Simulation summary

Q: What does r²SCAN give for Mg3ZnGe4O12 in C2?
A: The average bond length from Mg to its 6 closest atoms is 2.099 Å and the average bond length from Zn to its 6 closest atoms is 2.103 Å.